Computed values

| compound | symmetry | case | method | remark | surface energy γ [J m-2] |
|---|---|---|---|---|---|
| NaBi2FeO6(0001) surface | R3 | - | r2SCAN+U+rVV10 | may be polar | 0.8 |
| In5SbAs2P2 | C2 | (110) surface | r2SCAN+rVV10 | - | 0.8 |